Q: What does DFT-HSE06 give for a pair made of Ca replacing Al and Zn replacing Al (Ca_Al–Zn_Al) in aluminum nitride (charge 0, spin 1, about C1 symmetry, nucleus: Zn with 4 N at 1.98 to 2.04 Å, part of the defect, 3.96 Å from the atom with the most spin)?
A: The ⁶⁷Zn quadrupolar coupling constant CQ is 22.1 MHz, the ηQ is 0.28, the atomic spin population (Voronoi partitioning) is 0.022 electrons, the atomic s spin population ρs (PAW sphere) is -0.007 electrons, the site-projected net spin of p character (PAW sphere) is 0.003 electrons and the d-orbital spin population in the atom's PAW sphere is 0.029 electrons.

Task: estimate the DD-PBE0 on HSE06 geometries result for a pair made of C replacing Al and Zn replacing Al (C_Al–Zn_Al) in alpha-alumina (#167) (charge +2, spin 1, about C1 symmetry, nucleus: Zn with 5 O at 1.92 to 2.12 Å, part of the defect, 1.96 Å from the atom with the most spin) (remark: the sign means little, as η is near 1).
Answer: ⁶⁷Zn quadrupolar coupling constant CQ -16.7 MHz

Task: estimate the PBEsol on HSE06 geometries result for Re replacing Zn (Re_Zn) in zinc oxide (charge +3, spin 1, about C3v symmetry, nucleus: Zn with 4 O at 1.90 to 2.23 Å, 3.11 Å from the atom with the most spin, mean of 3 alike).
Answer: ⁶⁷Zn quadrupolar coupling constant CQ 43.2 MHz and atomic spin population (Voronoi partitioning) 0.015 electrons

Q: What does PBEsol on HSE06 geometries give for a pair made of N replacing O and N replacing O (N_O–N_O) in IGZO (#10) (Ga and Zn ordered in rows, charge +2, spin 1, on the O site with 2 Ga and 2 Zn at a mean 1.99 Å and the O site with 3 In and 1 Zn at a mean 2.12 Å, about C1 symmetry, nucleus: Zn with 3 O at 1.96 to 2.00 Å and 1 N at 2.08 Å, 2.83 Å from the atom with the most spin) (remark: the ground state is unsure)?
A: The ⁶⁷Zn quadrupolar coupling constant CQ is 14.2 MHz and the atomic spin population (Voronoi partitioning) is 0.064 electrons.